DFT results

Task: estimate the DFT (r2SCAN) result for hexagonal B1 Ca1 Cu1 Ni3 [No. 191].
Answer: elastic stiffness C11 225 GPa, elastic stiffness C12 90.0 GPa, elastic stiffness C13 85.2 GPa, elastic stiffness C33 273 GPa and elastic stiffness C44 61.3 GPa

Task: estimate the DFT (r2SCAN) result for orthorhombic Ca2 Pd2 Si1 [No. 71].
Answer: elastic stiffness C44 22.9 GPa, elastic stiffness C55 21.1 GPa and elastic stiffness C66 46.9 GPa

Task: estimate the DFT (r2SCAN) result for tetragonal Ge3 Pd4 Sb1 Sr2 [No. 115].
Answer: elastic stiffness C11 131 GPa, elastic stiffness C12 52.3 GPa, elastic stiffness C13 82.6 GPa, elastic stiffness C33 122 GPa, elastic stiffness C44 34.7 GPa and elastic stiffness C66 22.4 GPa

Q: What does DFT (r2SCAN) give for CoNi [Pnma]?
A: The elastic stiffness C11 is 392 GPa, the elastic stiffness C12 is 117 GPa, the elastic stiffness C13 is 184 GPa, the elastic stiffness C22 is 426 GPa, the elastic stiffness C23 is 131 GPa and the elastic stiffness C33 is 341 GPa.

Task: estimate the DFT (r2SCAN) result for ScNbSi [P4/nmm].
Answer: elastic stiffness C11 148 GPa, elastic stiffness C12 148 GPa, elastic stiffness C13 66.5 GPa, elastic stiffness C33 242 GPa, elastic stiffness C44 69.3 GPa and elastic stiffness C66 115 GPa

Q: What does DFT (r2SCAN) give for tetragonal Cu2 S4 Ti1 Zn1 [No. 121]?
A: The elastic stiffness C11 is 107 GPa, the elastic stiffness C12 is 77.8 GPa, the elastic stiffness C13 is 71.7 GPa, the elastic stiffness C33 is 103 GPa, the elastic stiffness C44 is 29.3 GPa and the elastic stiffness C66 is 35.0 GPa.

Task: estimate the r2SCAN+U result for monoclinic Ca1 Ni2 O4 [No. 15].
Answer: elastic stiffness C11 94.5 GPa, elastic stiffness C12 115 GPa, elastic stiffness C13 113 GPa, elastic stiffness C22 233 GPa, elastic stiffness C23 164 GPa and elastic stiffness C33 189 GPa

Q: What does r2SCAN+rVV10 give for monoclinic C12H12Cu2O4S4 [No. 14]?
A: The elastic stiffness C46 is 15.9 GPa.